Simulation summary

H-loss step SiH2* → SiH* + H* on the ScSi(010) slab (Sc/Si-terminated, bulk cell edges c < a < b) by rev-vdW-DF2 (remark: not checked against measurements; the program warned about an electronic state) -> reaction energy (each species adsorbed separately) -0.46 eV